DFT results

At the PBE+D3(BJ) level, 1T-tin disulfide (-1% (0001) biaxial strain) shows a strain perpendicular to the (0001) plane of 0.893 %.
At the PBE level, Ge3Si3N8 (R3) (-2.4% biaxial strain in the (0001) plane) shows a strain perpendicular to the (0001) plane of 1.236 %.
At the rev-vdW-DF2 level, FeB2N3 (R32) (-0.8% biaxial strain in the (0001) plane) shows a strain perpendicular to the (0001) plane of 0.665 %.
According to PBE, LaYAl₂O₆ (#155) (-2.4% (0001) biaxial strain) has a strain perpendicular to the (0001) plane of 1.211 %.
According to PBE, Si₆GeC₅ (#157) (-2% (0001) biaxial strain) has a strain perpendicular to the (0001) plane of 0.448 %.
At the r2SCAN level, Pb2ZrTiO6 (R3m) (-1% biaxial strain in the (0001) plane) shows a strain perpendicular to the (0001) plane of 0.727 %.
According to PBEsol, InAl₃O₆ (#146) (+0.8% (0001) biaxial strain) has a strain perpendicular to the (0001) plane of -0.506 %.
According to rev-vdW-DF2, GeBi₂Sb₂Te₇ (#164) (+3% (0001) biaxial strain) has a strain perpendicular to the (0001) plane of -3.246 %.
At the PBE level, ScGaO₃ (#155) (-1% (0001) biaxial strain) shows a strain perpendicular to the (0001) plane of 0.865 %.
According to PBE, TiFeO₃ (#161) (-1% (0001) biaxial strain) has a strain perpendicular to the (0001) plane of 1.074 %.
According to PBEsol, TaNb₂MoCo₈ (#160) (-2% (0001) biaxial strain) has a strain perpendicular to the (0001) plane of 1.468 %.
At the PBE level, Si2CGe (R3m) (+3% biaxial strain in the (0001) plane) shows a strain perpendicular to the (0001) plane of -0.987 %.
At the PBE+D3(BJ) level, W4SSe7 (P3m1) (+1% biaxial strain in the (0001) plane) shows a strain perpendicular to the (0001) plane of -0.358 %.
At the PBE level, MgZnO₂ (#166) (-0.8% (0001) biaxial strain) shows a strain perpendicular to the (0001) plane of 0.462 %.
At the PBE+D3(BJ) level, In₃GaTe₂Se₂ (#156) (-3.6% (0001) biaxial strain) shows a strain perpendicular to the (0001) plane of 2.252 %.
According to PBE, ZrTiN2 (R-3m) (-1.2% biaxial strain in the (0001) plane) has a strain perpendicular to the (0001) plane of 0.974 %.
At the PBE level, SrPbF₄ (#166) (-2% (0001) biaxial strain) shows a strain perpendicular to the (0001) plane of 2.119 %.
According to PBE+D3(BJ), Au₃Ag₄In₅ (#156) (-0.5% (0001) biaxial strain) has a strain perpendicular to the (0001) plane of 0.418 %.
At the PBE+D3(BJ) level, TaWSe2Te2 (P-6m2) (+1.5% biaxial strain in the (0001) plane) shows a strain perpendicular to the (0001) plane of -1.413 %.
At the LDA level, In₆GaAlN₈ (#156) (+1.5% (0001) biaxial strain) shows a strain perpendicular to the (0001) plane of -1.084 %.
According to PBEsol, GaB₄N₃P₂ (#160) (+1% (0001) biaxial strain) has a strain perpendicular to the (0001) plane of -0.263 %.
At the PBE level, HgZnSSe (P3m1) (-4.5% biaxial strain in the (0001) plane) shows a strain perpendicular to the (0001) plane of 3.318 %.
At the PBE+D3(BJ) level, VSnS2Se2 (P3m1) (-1% biaxial strain in the (0001) plane) shows a strain perpendicular to the (0001) plane of 0.706 %.
At the PBEsol level, Ag₂Cu₂Al (#160) (-0.8% (0001) biaxial strain) shows a strain perpendicular to the (0001) plane of 0.659 %.